Computed values

gaseous CFBr2I, name: dibromofluoroiodomethane | ωB97X-D3(BJ) | F-C-I angle 109 degrees